Calculated properties

Q: What does r2SCAN give for Cs$_3$PO$_3$F$_2$ (Fmm2)?
A: The CBM effective mass is 0.46 m₀.

Q: What does r²SCAN+rVV10 give for C$_6$H$_{12}$N$_2$O$_6$P$_2$Zn$_2$ (P2$_1$/c)?
A: The CBM effective mass is 2.00 m₀.